r2SCAN (PySCF) predicts that SiH(OH) insertion into H3Ge-F has an entrance-channel well depth of 27.99 kJ mol⁻¹, an insertion barrier ΔE‡ of -23.88 kJ mol⁻¹ and an energy change of the reaction of -297.09 kJ mol⁻¹.

r2SCAN (our DFT code, relaxing) gives a (10-13) GB in Ru (configuration 2, 2× supercell) with one vacancy at the open site and one at the compressed site a segregation energy normalized by the number of defects of -0.718 eV, a boundary energy γ of 2.66 J m-2, a grain boundary expansion of 0.525 Å and a specific grain boundary resistance of 0.7549 fΩ m².

r2SCAN (our DFT code, on a learned potential's structure) gives a Σ3(111) GB in pure Cu a specific grain boundary resistance of 0.02792 fΩ m².

PET-MAD (a learned potential) predicts that atomic oxygen on a -4.8% strained Al(111) surface has an E_ad of O at 1/4 ML coverage of -5.34 eV, an oxygen adsorption energy for the coverage step from 1/4 to 1/2 ML of -5.33 eV, a differential O chemisorption energy (1/2 → 1 ML) of -5.52 eV and a perpendicular O–substrate stretch at θ = 1/4 ML of 446 cm⁻¹.

the mean of r2SCAN and BEEF-vdW predicts that atomic oxygen on a +2% strained Au(111) surface has an E_ad of O at 1/4 ML coverage of -0.222 eV, a ΔΦ at 1/4 ML of 0.65 eV, a perpendicular O–substrate stretch at θ = 1/4 ML of 341 cm⁻¹ and an energy of interchanging the first and second layers of the O-covered surface of 0.00 eV/atom.

hybrid DFT (HSE06) gives Se migration along Si⁴⁺-O-Si⁴⁺ in amorphous SiO2 (model B, across site 16, Si-O-Si angle 130°) under -2.1% strain a formation energy with the atom's chemical potential taken in crystalline Si of 0.594 eV, a net energy change on hopping of 0.0206 eV and a migration energy barrier of 0.997 eV.

DFT (r2SCAN) gives a Σ13(320) grain boundary in Mo with C for its roomy atom and S for its tight atom a segregation energy normalized by the number of defects of -1.90 eV, a boundary energy γ of 0.256 J m-2, a grain boundary expansion of 0.844 Å and a specific grain boundary resistance of 1.044 fΩ m².

r2SCAN (our DFT code, on a learned potential's structure) gives W Σ13(510) GB + B_i (site 1) + W vacancy (loose site) a specific grain boundary resistance of 2.022 fΩ m².